Calculated properties

When the (0001) I1 intrinsic stacking fault in Ru in P63/mmc (εxx = εyy = −2%, with x and y in the plane) is calculated with LDA on r2SCAN geometries (remark: not checked against measurements), the planar fault energy is 334 mJ/m².